{"formula": "V4Ni5Rh4", "sg": "I4/m", "xc": "r²SCAN", "electric field gradient V_zz at V [×10²¹ V/m²]": -2.00, "asymmetry parameter of the electric field gradient at V": 0.76, "magnitude of the V quadrupole coupling constant [MHz]": 2.52, "highest pure quadrupole resonance frequency of vanadium [MHz]": 0.506, "electric field gradient V_zz at Rh [×10²¹ V/m²]": -3.05, "asymmetry parameter of the electric field gradient at Rh": 0.86}
{"formula": "Ce5Ga3", "sg": "I4/mcm, tetragonal", "xc": "r²SCAN", "NN Ce–Ce separation [angstrom]": 2.90, "NN Ga–Ga separation [angstrom]": 2.90, "d_NN(Ce–Ga) [angstrom]": 3.07}
{"formula": "MgTi2FeIr2Al2", "sg": "P-4m2, tetragonal", "xc": "r²SCAN", "average QTAIM charge of Mg [e]": 1.56, "average QTAIM charge of Ti [e]": 1.36, "average QTAIM charge of Fe [e]": -0.43, "average QTAIM charge of Ir [e]": -3.55, "average QTAIM charge of Al [e]": 1.62}
{"formula": "CsNa2Li4B7O14", "sg": "P-1, triclinic", "xc": "r²SCAN", "m_h at 3° to the (100) plane normal [mₑ]": 8.9, "hole mass m_h at 15° off the b-axis [mₑ]": 28, "hole effective mass at 20° from the normal to the ab plane [mₑ]": 36}